Simulation summary

Formula, System, Method, Remark, Result
amorphous SiO2 surface bearing 4.1 OH groups per nm², "dimethylbis(methylcyclopentadienyl)hafnium adsorbed on a full inhibitor layer of (dimethylamino)trimethylsilane (bound by SiMe3(NMe2) + H* → SiC3H9* + C2H7N; 2.8 per nm²), less one molecule per cell,, 1.45 nm² supercell", rev-vdW-DF2//r²SCAN+rVV10, not checked against measurements; one patch of a glass that a learned potential made; the slab has a lower form, molecular adsorption energy (negative if bound) -0.80 eV
O interstitial in low-density amorphous InGaZnO4 (5.53 g/cm³), "at a site where it rests at charge 0 as a peroxide ion, with O bonded to Zn at 2.00 Å, In at 2.12 Å, Zn at 2.35 Å, In at 2.64 Å, and O bonded to In at 2.09 Å", DD-PBE0, "a learned potential made the glass; not checked against measurements, and a related check on crystals missed; one site in one model", transition level below conduction band (0/-2) 2.01 eV; transition level above valence band (0/-2) 1.63 eV